DFT results

NaB3H8 (space group Pmn21)
functional: r2SCAN+rVV10
switching energy barrier ΔE (upper limit): 186 meV per atom
potential-well depth of the polar phase (upper limit): 186 meV per atom
E_nonpolar − E_polar: 186 meV per atom

AuK₅P₂ (space group P6₃/mmc)
functional: r2SCAN + spin-orbit coupling
remark: The undoped crystal's own electrons and holes change the coefficient by 10 μV/K or more up to 10¹⁸ per cm³ at 600 K and up to 10¹⁹ at 900 K, and the second set's often at heavier doping and lower temperature too. Those values, of which some even have their sign reversed, hang on the gap, and on giving electrons and holes the same relaxation time. r2SCAN usually makes a gap too narrow. HSE06 gives these bands a gap of 1.23 eV
thermopower S (undoped, T = 600 K): -635 uV/K
thermopower S (undoped, T = 900 K): -448 uV/K